Formula, Space group, System, Theory, Theoretical Eg (direct) [eV], experimental value
hexagonal tungstic oxide, P6/mmm, -, HSEsol, 2.399, "WO3 (P21/c): smallest direct gap 3.5 eV (direct optical gap, photoelectrochemical)"
SrBiO2Br (100), Cmcm, 11.7 Å film, HSE, 2.718, -